Calculations on wurtzite BeSe with G₀W₀@r²SCAN (with r²SCAN's spin-orbit coupling added) yield a calculated least direct gap by G0W0 with spin-orbit coupling of 5.58 eV and a calculated excess of the least direct gap over the band gap by G0W0 with spin-orbit coupling of 0.87 eV.
With r²SCAN+rVV10, we obtain for the (011) surface of AlAsO4 in P21/c a semilocal ionisation energy of 8.21 eV and a semilocal electron affinity of 5.51 eV.